| Formula | Symmetry | Case | Theory | Density of electronic states g(E) within roughly 0.2 eV on either side of the Fermi level [states/eV per atom] | Average Fermi velocity [10⁵ m/s] | Spin polarisation near the Fermi level [%] | Maximum site-projected spin moment [μ_B] | Strain energy Es [meV/atom] | Mean in-plane normal stress in the tension-positive convention [GPa] | experiment |
|---|---|---|---|---|---|---|---|---|---|---|
| manganese aluminum (MnAl) | Pm-3m | -0.5% equibiaxial strain in (110) | r²SCAN-L | 0.983 | 2.707 | -79.42 | 1.982 | 0.220 | -0.867 | unstrained MnAl (τ, P4/mmm): ordered moment = 1.94 μB (for Mn) |